Simulation summary

With r²SCAN, we obtain for orthorhombic Ti-Tc-Pt compound Ti4Tc3Pt (space group Pmmm, no. 47) a volume of 15 Å³ per atom.
With r²SCAN, we obtain for γ-trititanium pentaoxide(10-1) surface a surface energy of 1.1 J/m².
With r2SCAN+rVV10, we obtain for CoSn3 (space group Cmce) a net magnetic moment of 0.0 μB per atom.
With r²SCAN, we obtain for tetragonal InAsO4 (indium orthoarsenate) (space group I4_1/a, no. 88) a density of 6.45 g/cm³, an energy above competing phases of 22 meV/atom and a cohesive energy of 4.35 eV/atom.
With r²SCAN, we obtain for tetragonal ordered Mn3Ge0.5Si0.5 (space group P4/mmm, no. 123) a formation energy of -0.2 eV per atom.
With derived from G0W0 from HSE06, we obtain for monoclinic YSb3Te6 (space group P2_1/m, no. 11) a widening of HSE06's gap by G0W0 of 0.16 eV.
With the RPA on the bulk modulus (on r2SCAN's orbitals), we obtain for tetragonal LiCuIn2Se4 (lithium copper indium selenide) (space group I-4, no. 82) a bulk modulus by the RPA of 50.6 GPa.
Calculations on a neutral S vacancy in TlLaS2 (space group R-3m) with r2SCANh yield an energy of a vacancy of the most electronegative element of 4.55 eV and a change of the net moment by a vacancy of 0.00 μB.
With r2SCAN+U, we obtain for orthorhombic Mn2VSbO6 (space group Pnma, no. 62) a formation energy of -2.1 eV per atom.
Calculations on monoclinic SrBiO3 (strontium bismuth oxide) (space group P2_1/c, no. 14) with PET-MAD corrected by r2SCAN, by heating in classical dynamics yield a temperature of its mean structure's first change of symmetry in dynamics under a potential corrected by DFT of 1012 K.
Calculations on tetragonal Al4C2SeS (space group I-4, no. 82) with r²SCAN yield a shear modulus of 71 GPa and a Young's modulus of 177 GPa.
Calculations on Chevrel LiMo6Se8 with r²SCAN (remark: the magnetic order is undecided) yield a net magnetic moment of 0.0 μB per atom.
With r²SCAN, we obtain for the (211) facet of tetragonal Ta2Si (ditantalum silicide) (space group I4/mcm, no. 140) a surface energy of 2.7 J/m².
With r²SCAN, we obtain for the (10-10) surface of BiScO3 (space group R3c) a surface energy of 1.0 J/m².
Calculations on tetragonal Li3SbSe4 (space group I-42m, no. 121) with r²SCAN yield a density of 3.76 g/cm³, an energy above competing phases of -3 meV/atom and a cohesive energy of 3.07 eV/atom.
Calculations on C54-titanium disilicide with r²SCAN yield a net magnetic moment of 0.0 μB per atom.
Calculations on monoclinic Mn3(AsO4)2 (manganese orthoarsenate) (space group P2_1/c, no. 14) with r2SCAN+U yield a bulk modulus of 78 GPa.
Calculations on monoclinic KC6O3NH4 (space group P2_1/c, no. 14) with GW (G0W0 from r2SCAN) yield a calculated band gap of 4.0 eV.
With r²SCAN, we obtain for Sr2CuSi (space group R3m) a formation energy of -0.4 eV per atom.
With r²SCAN, we obtain for orthorhombic Gd-Co-Al compound GdCoAl4 (space group Pmma, no. 51) a shear modulus of 77 GPa and a Young's modulus of 185 GPa.
With r²SCAN, we obtain for orthorhombic Rb2SrCl4 (rubidium strontium chloride) (space group Pbam, no. 55) a formation energy of -2.5 eV per atom.
Calculations on Cs2In2As2O (space group C2/m) with r2SCAN+rVV10 yield a formation energy of -1.0 eV per atom.
Calculations on tetragonal AcVO4 (actinium vanadium oxide) (space group I4_1/amd, no. 141) with r2SCAN+U yield a net magnetic moment of 0.0 μB per atom.
Calculations on orthorhombic FeAlTiO5 (iron aluminum titanium oxide) (space group Cmc2_1, no. 36) with r2SCAN+U yield a calculated least direct gap of 2.83 eV.